Calculated properties

vdW-DF-C09 gives NbW₃S₈ (space group Pmm2) (remark: doubtful) an electronic density of states near the Fermi level (within about 0.4 eV) of 0.230 states/eV per atom. PW91 gives BaK3 (space group Fm-3m) (remark: without LO-TO splitting) a highest phonon wavenumber at q = 0 (without LO–TO splitting) of 79 1/cm. WC predicts that Li₂TaNbO₆ (space group C2) ([010] axis strained uniaxially by +1%) has a total energy per atom referenced to zero strain of 0.602 meV/atom and a σ (uniaxial, tension positive) of 1.647 GPa. PET-OMat-S (machine-learned potential) gives B₆N₃AsP₂ (space group P31m) a V/N of 9.1 A^3/atom. GGA-PBEsol gives InGaO3 (space group I4/mcm) (at 5 GPa) a cell length a of 5.359 angstrom, a cell length c of 7.317 angstrom, a density of 7.351 g/cm^3, a mean distance to the closest neighbouring atom of 1.975 angstrom, a minimum distance from In to its nearest neighbors of 2.223 angstrom and a maximum distance from In to its first-shell neighbors of 2.223 angstrom. GGA-PBE predicts that InGa₃O₆ (space group Cm) has a cell length a of 12.80 angstrom, a cell length b of 3.173 angstrom, a cell length c of 6.004 angstrom, a density of 5.869 g/cm^3, a mean distance to the closest neighbouring atom of 1.908 angstrom and an angle between the a and c axes of the conventional cell of 102.9 deg. PBE+D3(BJ) gives LaAlSe₃ (space group I4̄m2) (remark: without LO-TO splitting) a highest phonon wavenumber at q = 0 (without LO–TO splitting) of 338 1/cm. rev-vdW-DF2 gives SnGe3SSe3 (space group Pm) (-1.5% uniaxial strain along [001]) an average electron effective mass of 0.41 m_0. GGA-PBEsol predicts that TiTaAl2 (space group Amm2) has a V/N of 16.1 A^3/atom. AM05 gives C14 HfAl2 (space group P63/mmc) (+2% biaxial strain in the (0001) plane) (remark: doubtful: the average over energy may be far from the value at the Fermi level itself, and can even change the other way) an electronic density of states near the Fermi level (within about 0.4 eV) of 0.398 states/eV per atom. PET-OMat-S (machine-learned potential) gives TiCrN₂ (space group P3m1) ([0001] axis strained uniaxially by -0.75%) a V/N of 11.4 A^3/atom. GLLB-SC gives InAl2PAs2 (space group I-4m2) (at 1 GPa) a directionally averaged hole effective mass (harmonic mean) of 0.264 m_0. GGA-PBE gives ScRuP (space group P-62m) (+2% biaxial strain in the (0001) plane) an electronic density of states near the Fermi level (within about 0.2 eV) of 0.355 states/eV per atom, a total energy per atom referenced to zero strain of 11.75 meV/atom and a mean biaxial stress (tension positive) of 6.332 GPa. MACE-MPA-0+D3(BJ) (machine-learned potential) predicts that beta-Si₃N₄ ([112̄0] axis strained uniaxially by +1.5%) has a total energy per atom referenced to zero strain of 2.431 meV/atom and a σ (uniaxial, tension positive) of 5.026 GPa. revPBE+D3(BJ) predicts that Ag2Cl (space group P-3m1) has an elastic stiffness constant C13 of 60.83 GPa, an elastic stiffness constant C33 of 165.1 GPa, an elastic stiffness constant C44 of 19.84 GPa, a Poisson's ratio (Hill) of 0.370, a longitudinal sound velocity v_l (polycrystalline) of 3.535 km/s and a v_t (polycrystal) of 1.604 km/s. LAK gives GdYPt2Sn2 (space group R3m) a magnetic moment of 1.37 Bohr magnetons per atom.